{"compound": "ZrMoRu2As2", "space_group": "P21/m", "method": "GGA-PBEsol", "formation energy per atom [eV per atom]": -0.56}
{"compound": "W2CO2", "space_group": "P63/mmc", "method": "r²SCAN", "formation energy per atom [eV per atom]": -1.30}
{"compound": "rhombohedral Nb2CCl2", "space_group": "R-3m, No. 166", "method": "optB86b-vdW", "formation energy per atom [eV per atom]": -1.18}
{"compound": "tetragonal SrBe2H6", "space_group": "I4/mmm, No. 139", "method": "r²SCAN", "formation energy per atom [eV per atom]": -0.30}
{"compound": "orthorhombic Rb3PSe4", "space_group": "Pnma, No. 62", "method": "r2SCAN+rVV10", "formation energy per atom [eV per atom]": -1.06}
{"compound": "Y3Mo2Si3", "space_group": "P63/mcm", "method": "r²SCAN", "formation energy per atom [eV per atom]": -0.52}
{"compound": "MgIn2Se4", "space_group": "P21/m", "method": "HSE06+D3", "formation energy per atom [eV per atom]": -0.85}
{"compound": "monoclinic Li11Ta3O12F2", "space_group": "C2/m, No. 12", "method": "r2SCAN+rVV10", "formation energy per atom [eV per atom]": -2.79}
{"compound": "antiperovskite Ca3SnO", "space_group": "Pm-3m, No. 221", "method": "r2SCAN+rVV10", "formation energy per atom [eV per atom]": -1.85}
{"compound": "orthorhombic BaTa2O6", "space_group": "Amm2, No. 38", "method": "r²SCAN", "formation energy per atom [eV per atom]": -3.26}
{"compound": "cubic CuAl5S8", "space_group": "F-43m, No. 216", "method": "r2SCAN+rVV10", "formation energy per atom [eV per atom]": -1.19}
{"compound": "rhombohedral SrCeN2", "space_group": "R-3m, No. 166", "method": "HSE", "formation energy per atom [eV per atom]": -1.15}
{"compound": "rhombohedral Co2PtCu", "space_group": "R-3m, No. 166", "method": "r²SCAN", "formation energy per atom [eV per atom]": -0.11}
{"compound": "rhombohedral Ac2PbTe", "space_group": "R-3m, No. 166", "method": "r²SCAN", "formation energy per atom [eV per atom]": -1.35}
{"compound": "triclinic Tl3GaS3", "space_group": "P-1, No. 2", "method": "optB86b-vdW", "formation energy per atom [eV per atom]": -0.52}
{"compound": "InBF4", "space_group": "Pnma", "method": "r2SCAN+rVV10", "formation energy per atom [eV per atom]": -2.74}